Simulation summary

Task: estimate the r2SCAN result for a Zn atom (bonded to 4 O; 3.88 Å from the defect) at interstitial H (charge -1; as a hydroxyl; nearest metals Zn at 2.4 Å, Zn at 2.4 Å, Ga at 2.5 Å, Zn at 2.9 Å and Zn at 3.1 Å) in amorphous Ga-Zn oxide (Ga:Zn = 1:2) (remark: not checked against measurements; a learned potential made the glass; metals trap two of the electrons, and in HSE06 such forms are almost never as stable as charge +1; includes a lasting rearrangement of the glass; without the cell's charged background, about 0.2 eV higher per unit of positive charge; with the core hole its sign may differ).
Answer: Zn 1s XPS binding energy shift (initial-state approximation) referenced to the mean of all Zn sites in the defect-free film 0.06 eV and Zn 1s BE shift (initial state only, same atom, defective minus pristine) 0.22 eV

Task: estimate the r2SCAN+rVV10 on rescaled rev-vdW-DF2 geometries result for inward diffusion of F at the Ru/Si-terminated CsCl-type RuSi(110) surface (the most weakly bound atom of an adsorbed layer of 5.5 F atoms/nm² (4 per cell), with the others left on the surface, from its most stable site on the surface to that 2.15 to 4.3 Å deep) (remark: not checked against measurements; metastable, as a structure with another adatom moved lies lower; a lower route may have been missed; a lower minimum on the outer side makes the barrier from there higher; the saddle leads to a state with a displaced host atom; the saddle leads to a state with another adatom moved).
Answer: effective barrier for the overall process, ZPE not included 4.99 eV

Task: estimate the r2SCAN+rVV10 result for SiH3(NMe2) adsorbed on fluorinated bixbyite In2O3(111), with 10.1 F per nm² (intact molecule, surface coverage 0.56 nm^-2) (remark: one of several forms of this termination).
Answer: min. d(N–In), adsorbate N to surface In 2.34 angstrom, maximum adsorption-induced Si–N bond length change 0.094 angstrom, maximum adsorption-induced C–N bond length change 0.044 angstrom and maximum adsorption-induced Si–H bond length change -0.012 angstrom

Q: What does r2SCAN with half a core hole give for a hydroxyl's O at interstitial H (charge +1) in amorphous In-Ga-Zn oxide (In:Ga:Zn = 5:1:3) (remark: such values missed their lab check; a learned potential made the glass; some sites aren't minima in HSE06; some sites include a lasting rearrangement of the glass)?
A: The ⟨ΔE_centroid⟩ (O K-edge XAS, same atom with defect minus without, mean over 25 sites) is 1.48 eV, the shift of the intensity-weighted mean energy of the oxygen K-edge absorption from the same atom's defect-free value, minimum over 25 sites is 0.78 eV, the O K-edge XAS center-of-mass shift relative to the same atom with no defect (top of the range over 25 sites) is 1.99 eV, the 1σ(ΔE_centroid) for O K-edge absorption over 25 sites is 0.24 eV, the O K-edge absorption centroid shift relative to the same atom without the defect, averaged over the 8 sites coordinated by 2 In and 1 Zn is 1.28 eV and the centroid shift of the O K-edge X-ray absorption, same atom with versus without the defect, mean over 7 sites bonded to 3 In is 1.59 eV.

Task: estimate the r2SCAN on HSE06 geometries result for Ga on Si's site next to O on C's site in 4H-SiC (space group P63mc) (4H polytype, charge 0, spin 1/2, on the hexagonal site of Si and the quasi-cubic site of C, about C1 symmetry, nucleus: O with 2 Si at 1.76 Å and 1 Ga at 2.15 Å, part of the defect, 2.45 Å from the atom with the most spin).
Answer: atomic spin population (Voronoi partitioning) 0.098 electrons

Task: estimate the PBEsol result for CdS (space group F-43m) (stretched along [100], otherwise unconstrained) (remark: past the first instability in r2SCAN).
Answer: true tensile stress at 40% strain 20.8 GPa, true tensile stress at 42.5% strain 21.7 GPa, true tensile stress at 45% strain 22.3 GPa, true tensile stress at 47.5% strain 22.6 GPa, true tensile stress at 50% strain 22.3 GPa and true tensile stress at 52.5% strain 21.0 GPa

Task: estimate the rev-vdW-DF2 result for the surface reaction SiH3N(CH3)2* → SiH2N(CH3)2* + H* on silicon-terminated tetragonal MoSi2(112) precovered with 1.8 C6H6/nm² (slab cell with a surface area of 1.65 nm²) (remark: this method missed its lab check on clean surfaces' barriers; the barrier may be too high, as the path starts above the reactants' lowest state; the clean surface's cell may differ in width).
Answer: E_TS(covered) − E_TS(clean), both relative to the gas phase 0.77 eV

Task: estimate the r2SCAN result for an O atom (bonded to 4 In; 3.48 Å from the defect) at interstitial H (charge +1; as a hydroxyl; nearest metals Zn at 2.4 Å, Zn at 2.6 Å, In at 2.7 Å, In at 2.9 Å and In at 2.9 Å) in amorphous In-Zn oxide (In:Zn = 2:1) (remark: not checked against measurements; a learned potential made the glass; without the cell's charged background, about 0.2 eV higher per unit of positive charge; with the core hole its sign may differ).
Answer: O 1s XPS binding energy shift (initial-state approximation) referenced to the mean of all O sites in the defect-free film 0.29 eV and O 1s BE shift (initial state only, same atom, defective minus pristine) 0.06 eV

Task: estimate the TASK on r2SCAN geometries result for Sn_Ga-substituted α-Ga2O3 (R-3c) at an Sn fraction of 1.56% on the Ga site, 6.5×10²⁰ cm⁻³ (periodic neutral impurities, r2SCAN lattice of the undoped host, spin-orbit coupling neglected) (remark: the same calculation in HSE06 missed its lab check).
Answer: Fermi level with the valence band maximum set to zero 5.305 eV, optical effective mass of electrons m*_opt 0.396 m₀ and unscreened plasma energy ħω_p 1.50 eV

Task: estimate the r2SCAN+rVV10 result for a slab model of the monoclinic HfO2 (001) surface (P21/c, free-standing, 6 cation layers) (2×1 cell, bare, doped with 1 N for O and 1 F for O per 53 Å² cell, dopants in the second cation layer) (remark: not checked against measurements).
Answer: nearest N–F separation 3.74 angstrom and average change in bond vectors far from the dopants 0.01 angstrom

Q: What does r2SCAN with HSE06 band edges + a polaron self-interaction correction give for a nitrogen interstitial in ordered Mg0.5Zn0.5O (space group Pmc2_1) (ordered alloy, under the most favorable growth conditions for the defect, Δμ_N = -1.03 eV relative to the elemental phase) (remark: a lower state may be missing; not checked against measurements)?
A: The charge-state +2 formation energy (E_F at the VB maximum) is 2.20 eV.

Q: What does rev-vdW-DF2 give for AlH(CH3)2* → AlH(CH3)* + CH3* on F-precovered (11.9 nm⁻²) Al/Rh-terminated RhAl(110) (slab cell with a surface area of 1.01 nm²) (remark: this method missed its lab check on clean surfaces' barriers; the layer has a lower arrangement that the search missed; the surface itself rearranges; may include a further rebuilding of the surface; it binds differently on the clean surface; the clean surface's value is doubtful)?
A: The E_TS(covered) − E_TS(clean), both relative to the gas phase is -0.69 eV.

Task: estimate the HISS result for near-interfacial V_O in an amorphous Al2O3/SiO2 bilayer, both layers amorphous (5.2 Å into the amorphous Al2O3 from interface 1, total charge 0, reaction: among the atoms of the O vacancy + H2, a step that breaks Al-O, Al-H, Al-H, Al-O, Al-H and Al-O and forms Al-O, Al-O, Al-O and Al-H) (remark: one path at one site in one model; the products have a lower arrangement; the end differs between HSE06 and r2SCAN; not checked against measurements).
Answer: final-state energy relative to the isolated neutral site and gas-phase H2 -1.27 eV

Q: What does optB88-vdW//rev-vdW-DF2 give for the reaction SiH2Cl2* → SiH2Cl* + Cl* on Co/Si-terminated CoSi(100) precovered with 1.9 (EtCp) per nm² (1.56 nm² cell) (remark: the same calculation in rev-vdW-DF2 missed its lab check on clean surfaces' barriers; the barrier may be too high, as the path starts above the reactants' lowest state; the clean surface's value is doubtful; the clean surface's cell may differ in width)?
A: The E_TS(covered) − E_TS(clean), both relative to the gas phase is 0.09 eV.

Task: estimate the r2SCAN result for the bound Cl–vacancy pair, with the vacancy on the C site, in AlTa2C (space group P6_3/mmc) (Cl adjacent to 6 Ta and 6 C) (remark: rough, from a coarse k-mesh).
Answer: relaxation volume 7.5 Å^3

Task: estimate the harmonic transition-state theory on r2SCAN+rVV10//rev-vdW-DF2 result for *HN(CH3)2 → *N(CH3)2 + *H on NiAl(100) (Al-terminated) (remark: the same calculation in rev-vdW-DF2 missed its lab check on barriers).
Answer: 200 °C forward rate constant, log10(k/s⁻¹) 6.8, 300 °C forward rate constant, log10(k/s⁻¹) 8.0, 400 °C forward rate constant, log10(k/s⁻¹) 8.8, log10(k_rev/s⁻¹) at 300 °C, per site at unit coverages 1.2 and reactive sticking coefficient at 300 °C (log10) 0.0

Q: What does transition-state theory on r2SCAN+rVV10 give for the reaction GeH4(g) + H* → GeH3* + H2(g) (exchange with a surface group; the molecule's Ge atom gives one of its own H atoms to the leaving group, and takes the surface's) at a surface N atom on H-covered GaN(000-1) surface (H adatoms at 0.75 per surface atom, 1.05 nm² cell) (remark: not checked against measurements; a lower path may exist)?
A: The log10 of the rate in s⁻¹ per unoccupied site for gas-phase reactant at 1 Torr crossing the barrier at 700 °C is -5.5, the log10 of the rate in s⁻¹ per unoccupied site for gas-phase reactant at 1 Torr crossing the barrier at 900 °C is -3.2, the log10 of the rate in s⁻¹ per unoccupied site for gas-phase reactant at 1 Torr crossing the barrier at 1100 °C is -1.5, the log10 k_int (k_int in s⁻¹, from an intermediate) at 700 °C is -0.6, the log10 k_int (k_int in s⁻¹, from an intermediate) at 900 °C is 2.0 and the log10 k_int (k_int in s⁻¹, from an intermediate) at 1100 °C is 3.8.

Q: What does r2SCAN give for silicon incorporated on the aluminum sublattice next to a hydrogen interstitial in α-Al2O3 (μ_tot(q = +2) = 0 μB, μ_tot(q = +1) = 1 μB) (remark: it has rearranged away from the named sites; one charge is never the lowest (negative U); the pair isn't bound at some charges; from an extrapolated curve; such values missed their lab check)?
A: The E_rel (q = +1, from the q = +2 geometry) is 4.19 eV.

Task: estimate the r2SCAN result for an adatom of tungsten on the C11b-phase WSi2(110) surface terminated by both Si and W atoms (ideal bulk-truncated surface) (remark: not checked against measurements; its lowest form is W on Si's site plus Si adatom; uses lower magnetic states in which it wasn't relaxed; this ideal face wouldn't be stable in equilibrium; may not be converged with the cell's size).
Answer: effective formation energy E_f,eff at T = 300 °C, referenced to the stoichiometric bulk 1.88 eV

Q: What does ωB97M-V//r2SCAN+rVV10 give for the reaction O-H* + O-GeH3* → (O)2GeH2* + H2 (later ligand exchange; following O-H* + Ge2H6 → O-GeH3* + GeH4; the grafted Ge is bonded to one O of the surface; GeH3 = germyl) on non-crystalline SiO2 with 4.1 surface OH per nm² (in-plane supercell area 1.45 nm²) (remark: not checked against measurements; may be largely strain; one patch of a glass that a learned potential made)?
A: The ΔE to the non-interacting products (reaction energy) is 0.54 eV, the reaction energy to the adsorbed products, before desorption is 0.45 eV and the desorption energy E_des (gaseous product) is 0.08 eV.

Task: estimate the ωB97X-D3(BJ) result for the RhCl3···HBr precursor complex on the gas-phase oxidative-addition pathway to RhHBrCl3 (S = 0) (remark: a ground state's spin is unsure).
Answer: entropy with respect to the infinitely separated reactants (298 K, 1 bar) -123.2 J/(mol K)

Q: What does rev-vdW-DF2 give for the band of the antisymmetric C-H stretch of CH3 bonded to Si (2 modes per cell) at the reacting site after the step SiMe3(NMe2) → SiMe3* + NMe2* on clean W(110) (1.1 nm² per periodic cell) (remark: the product may have lower forms)?
A: The average length of the bonds undergoing the stretching vibration is 1.102 angstrom.

Q: What does HSE06-D3(BJ)//r2SCAN+rVV10 with a ωB97M-V cluster correction give for the etch step (*N)2(*NH)SiF + FNO(g) → (*N)2SiF2 + *NH(NO) (FNO breaking the Si-N back bond (to *NH)) on β-Si3N4(0001) at surface densities of 6.0 F nm⁻² and 6.0 NH nm⁻² (A_cell = 1.50 nm²) (remark: r2SCAN+rVV10 missed its lab check on barriers; a lower path may exist)?
A: The activation energy from the adsorbed state is 1.58 eV, the energy of the transition state with respect to the infinitely separated reactants is 1.32 eV, the E_a (reverse) is 0.53 eV and the overall barrier height (largest energy of any state relative to any preceding state) is 1.58 eV.

Task: estimate the LDA result for TiO2 in the rutile structure with Ti partially replaced by La and V (1 and 1, respectively, in 16 formula units) (stress-free P1 phase, most stable arrangement tested, ideal rutile frame with a ≤ b, single-domain state at fixed strain and 0 K) (remark: the same calculation in r2SCAN+rVV10 missed its lab check; the rutile cell is partly reconstructed; the rutile cell can't hold a distortion that may lower it; the cell is polar, so this may be a frozen ferroelectric's response; undoped rutile TiO2 comes out much too soft).
Answer: avg. static dielectric constant κ 146, static relative permittivity along the a axis 105, static dielectric constant along b 103 and static permittivity parallel to the c axis 229

Task: estimate the r2SCAN+rVV10 result for an antiparallel bilayer of CdI2-type CaCl2 sliding from AbC AcB to AbC BaC stacking (stacking sequence read from the bottom up, capital letters denote anions) (remark: not checked against measurements).
Answer: Δ(V_vac,top − V_vac,bottom) 140.8 mV, half the magnitude of the change in 2D out-of-plane polarization on switching 0.623 pC/m, interlayer binding energy 9.57 meV Å⁻², energy barrier to lateral sliding of the layers 16.90 meV per unit cell, energy barrier per unit area for interlayer sliding 1.176 meV Å⁻² and peak interlayer shear stress τ_max 258 MPa

Task: estimate the HSE06 on r2SCAN geometries result for an O atom (bonded to 2 In and 2 Zn at 2.03 to 2.21 Å) in amorphous indium zinc oxide with an atomic In:Zn ratio of 1:1 (no defects, quench #7) (remark: such values missed their lab check; a learned potential made the glass).
Answer: ¹⁷O C_Q -3.85 MHz

Q: What does HSE06 on r2SCAN geometries give for an O atom (bonded to 2 Ga and 1 Zn at 1.81 to 2.01 Å) in amorphous 1:2:1 indium-gallium-zinc oxide (no defects, quench #6) (remark: such values missed their lab check; a learned potential made the glass)?
A: The ¹⁷O C_Q is 5.43 MHz.

Task: estimate the r2SCAN+rVV10 on rev-vdW-DF2 geometries result for an ordered monolayer of the thiol C4H10S (R-SH → RS* + ½ H2, R = butyl) on clean RuAl(110) surface (remark: not checked against measurements; r2SCAN+rVV10's magnetism here may be an artefact; a small difference, which magnifies errors).
Answer: grafting energy per additional molecule between grafting densities of 3.19 and 3.99 nm⁻² (negative = favourable) -2.6 eV and grafting energy per additional molecule between grafting densities of 3.99 and 5.32 nm⁻² (negative = favourable) -1.7 eV

Q: What does ωB97M-V//ωB97X-D3(BJ) give for the gas-phase dissociation CuCp(NCMe)⁻ (rearranged) → CuCp⁻ + MeCN (NCMe: acetonitrile) (remark: not checked against measurements; the ion may have a lower form; a structure keeps a stray imaginary mode)?
A: The 0 K dissociation energy is 0.84 eV.

Q: What does r2SCAN give for an O atom (bonded to 3 Ga and 1 Zn; 3.99 Å from the defect) at an O vacancy holding two H (charge +2; as one H on metal and a hydroxyl; the missing O was bonded to 2 Ga and 1 Zn; nearest metals Ga at 1.8 Å, Ga at 2.1 Å, Zn at 2.5 Å, Ga at 2.9 Å and Ga at 3.1 Å) in amorphous Ga-Zn oxide (Ga:Zn = 5:1) (remark: such values missed their lab check; a learned potential made the glass)?
A: The ¹⁷O C_Q is -2.53 MHz and the EFG tensor asymmetry is 0.81.

Q: What does TASK on r2SCAN+rVV10 geometries give for 2H-WSe2 (space group P63/mmc) with Br replacing 2.08% of the Se atoms (6.7×10²⁰ cm⁻³) (neutral dopants periodically arranged in the layered bulk, cell fixed to the undoped r2SCAN+rVV10 one, spin-orbit interaction omitted) (remark: the same calculation in HSE06 missed its lab check)?
A: The m_opt,∥c (undoped host, RBA, matched electron concentration) is 0.722 m₀ and the in-plane (⊥ c) electron optical mass for the rigid-band host at equal carrier concentration is 0.514 m₀.

Task: estimate the PBEsol result for defective SrZrO3 in the perovskite structure with 1 O vacancy and 2 Zr-site In per 8 f.u. (unstressed, most stable arrangement identified, Pm space group, pseudo-cubic notation with a ≤ b ≤ c) (remark: not checked against measurements; includes local shifts around the defects).
Answer: polar displacement parallel to a averaged over zirconium sites 0.000 angstrom, average polar shift of Zr in the b direction 0.022 angstrom, average polar shift of Zr in the c direction 0.025 angstrom and formal-charge ionic polarization 2.9 μC cm⁻²